Compound & Symmetry & System & Functional & Calculated largest gap near E$_F$ [eV] & Calculated occupied-unoccupied gap [eV] \\
\hline
In$_2$ScGaO$_6$ & R3 & Sn$_\text{In}$ center (site 2 of 2), 1 in 8 & r2SCAN+rVV10 & 2.761 & 0.000 \\